WC-type TaN; r2SCAN; mean Bader basin volume (Ta) 11.6 Å³; mean Bader basin volume (N) 9.9 Å³
La5In2Ge2 [Cmce]; r2SCAN; mean Bader basin volume (La) 26.4 Å³; mean Bader basin volume (In) 41.9 Å³; mean Bader basin volume (Ge) 32.0 Å³
NbFe4Si2 [P42/mnm]; r2SCAN; mean Bader basin volume (Nb) 14.6 Å³; mean Bader basin volume (Fe) 11.4 Å³; mean Bader basin volume (Si) 14.5 Å³
Ca2YAg2 [P4/mbm]; r2SCAN; mean Bader basin volume (Ca) 16.0 Å³; mean Bader basin volume (Y) 30.6 Å³; mean Bader basin volume (Ag) 38.1 Å³
Cs2TlI3 [Immm]; r2SCAN+rVV10; mean Bader basin volume (Cs) 41.4 Å³; mean Bader basin volume (Tl) 36.7 Å³; mean Bader basin volume (I) 59.7 Å³
Ta2RuPt [C2/m]; r2SCAN; mean Bader basin volume (Ta) 13.4 Å³; mean Bader basin volume (Ru) 17.6 Å³; mean Bader basin volume (Pt) 19.8 Å³
La2Pd4AuAl3 [P-4m2]; r2SCAN; mean Bader basin volume (La) 21.9 Å³; mean Bader basin volume (Pd) 25.3 Å³; mean Bader basin volume (Au) 23.8 Å³; mean Bader basin volume (Al) 10.3 Å³
Na3Y3NpSe8 [R-3m]; r2SCAN+rVV10; mean Bader basin volume (Na) 9.6 Å³; mean Bader basin volume (Y) 15.1 Å³; mean Bader basin volume (Np) 20.0 Å³; mean Bader basin volume (Se) 38.4 Å³
Zr3Ru2Pd [P4/mmm]; r2SCAN; mean Bader basin volume (Zr) 13.6 Å³; mean Bader basin volume (Ru) 21.8 Å³; mean Bader basin volume (Pd) 22.1 Å³
La4RuRh2 [C2/m]; r2SCAN; mean Bader basin volume (La) 24.2 Å³; mean Bader basin volume (Ru) 27.2 Å³; mean Bader basin volume (Rh) 27.9 Å³
Ba3Sb2O [Cmcm]; r2SCAN+rVV10; mean Bader basin volume (Ba) 28.7 Å³; mean Bader basin volume (Sb) 49.4 Å³; mean Bader basin volume (O) 17.3 Å³
Hf2Ta2Ru [I4/mmm]; r2SCAN; mean Bader basin volume (Hf) 14.7 Å³; mean Bader basin volume (Ta) 19.8 Å³; mean Bader basin volume (Ru) 22.4 Å³
TlEuI3 [Cmcm]; r2SCAN+rVV10; mean Bader basin volume (Tl) 33.0 Å³; mean Bader basin volume (Eu) 22.1 Å³; mean Bader basin volume (I) 50.3 Å³
FeRh4PdGa2 [P4/mmm]; r2SCAN; mean Bader basin volume (Fe) 9.8 Å³; mean Bader basin volume (Rh) 15.8 Å³; mean Bader basin volume (Pd) 14.7 Å³; mean Bader basin volume (Ga) 11.2 Å³
C18H16MnN5O4 [P-1]; r2SCAN+rVV10; mean Bader basin volume (Mn) 8.2 Å³; mean Bader basin volume (C) 9.4 Å³; mean Bader basin volume (O) 14.2 Å³; mean Bader basin volume (N) 13.7 Å³; mean Bader basin volume (H) 6.1 Å³
Mg2TiTa2N6 [C2/m]; r2SCAN; mean Bader basin volume (Mg) 4.9 Å³; mean Bader basin volume (Ti) 7.3 Å³; mean Bader basin volume (Ta) 9.5 Å³; mean Bader basin volume (N) 14.5 Å³
RbTl2InCl6 [R-3]; r2SCAN+rVV10; mean Bader basin volume (Rb) 27.9 Å³; mean Bader basin volume (Tl) 35.1 Å³; mean Bader basin volume (In) 13.3 Å³; mean Bader basin volume (Cl) 32.5 Å³
Sc3SiC [Pm-3m]; r2SCAN; mean Bader basin volume (Sc) 11.4 Å³; mean Bader basin volume (Si) 35.5 Å³; mean Bader basin volume (C) 16.6 Å³
CeCuOS [P4/nmm]; r2SCAN; mean Bader basin volume (Ce) 18.2 Å³; mean Bader basin volume (Cu) 12.6 Å³; mean Bader basin volume (O) 12.4 Å³; mean Bader basin volume (S) 22.5 Å³
La2IrPdAs2O2 [P-4m2]; r2SCAN; mean Bader basin volume (La) 19.6 Å³; mean Bader basin volume (Ir) 21.4 Å³; mean Bader basin volume (Pd) 17.9 Å³; mean Bader basin volume (As) 21.3 Å³; mean Bader basin volume (O) 13.6 Å³
TiS [Pnma]; r2SCAN; mean Bader basin volume (Ti) 10.1 Å³; mean Bader basin volume (S) 20.2 Å³
Ni2Sb3 [R-3c]; r2SCAN; mean Bader basin volume (Ni) 13.4 Å³; mean Bader basin volume (Sb) 23.9 Å³
Pd4Pt4Al [I4/mmm]; r2SCAN; mean Bader basin volume (Pd) 14.8 Å³; mean Bader basin volume (Pt) 17.4 Å³; mean Bader basin volume (Al) 5.2 Å³
MgGa2Br8 [C2/m]; r2SCAN+rVV10; mean Bader basin volume (Mg) 6.0 Å³; mean Bader basin volume (Ga) 12.6 Å³; mean Bader basin volume (Br) 38.0 Å³